Calculated properties

Calculations on CTe2 (P4_2/mnm) with rMS-RPBEl yield a hole mass (harmonic mean over directions) of 0.503 m_e.